First-principles data

harmonic transition-state theory on rev-vdW-DF2 predicts that the reaction HCN* → CH* + N* on Ir(111) precovered with 3.9 N per nm² (1.03 nm² cell) (remark: this method missed its lab check on clean surfaces' barriers; the barrier may be too high, as the path starts above the reactants' lowest state; the layer rearranges into a higher form than its reference, and a lower one may exist) has a log₁₀ of the forward rate constant k_f (s⁻¹) at 200 °C of -1.7, a log₁₀ of the forward rate constant k_f (s⁻¹) at 300 °C of 0.6, a log₁₀ of the forward rate constant k_f (s⁻¹) at 400 °C of 2.3 and a log10 of the reverse rate constant in s⁻¹ at 300 °C, per site at unit coverages of -0.7. harmonic transition-state theory on r²SCAN+rVV10//rev-vdW-DF2 predicts that the formation of 2 OH* from H2O2* on Rh(111) at a precoverage of 3.0 CH2CHCH2 nm⁻² (1.01 nm² cell) (remark: the same calculation in rev-vdW-DF2 missed its lab check on clean surfaces' barriers; the slab's lower magnetic state isn't used) has a log₁₀ of the forward rate constant k_f (s⁻¹) at 200 °C of 12.5, a log₁₀ of the forward rate constant k_f (s⁻¹) at 300 °C of 12.7, a log₁₀ of the forward rate constant k_f (s⁻¹) at 400 °C of 12.8 and a log10 of the reverse rate constant in s⁻¹ at 300 °C, per site at unit coverages of -13.6. harmonic transition-state theory on rev-vdW-DF2 gives the loss of one H atom from adsorbed CH3CH2OH to the Ru(0001) surface, leaving CH2CH2OH* and H*, at a chlorine precoverage of 5.9 atoms per nm² (1.02 nm² cell) (remark: this method missed its lab check on clean surfaces' barriers; the barrier may be too high, as the path starts above the reactants' lowest state) a log₁₀ of the forward rate constant k_f (s⁻¹) at 200 °C of 4.4, a log₁₀ of the forward rate constant k_f (s⁻¹) at 300 °C of 5.6, a log₁₀ of the forward rate constant k_f (s⁻¹) at 400 °C of 6.5 and a log10 of the reverse rate constant in s⁻¹ at 300 °C, per site at unit coverages of 8.2. harmonic transition-state theory on optB88-vdW//rev-vdW-DF2 gives the reaction MoO2F2* + Al* → MoO2F* + AlF* on Mo(110) precovered with 14.3 Al per nm² (1.12 nm² cell) (remark: the same calculation in rev-vdW-DF2 missed its lab check on clean surfaces' barriers; an adsorbed state may be short-lived; it may split as it lands; the path may rise further; only an estimate, as no saddle converged; may be too fast, as any rise to the separated fragments isn't counted; further bonds break past the saddle) a log10(k_f/s⁻¹) at 200 °C, per site at unit coverages of 4.4, a log10(k_f/s⁻¹) at 300 °C, per site at unit coverages of 6.0 and a log10(k_f/s⁻¹) at 400 °C, per site at unit coverages of 7.1.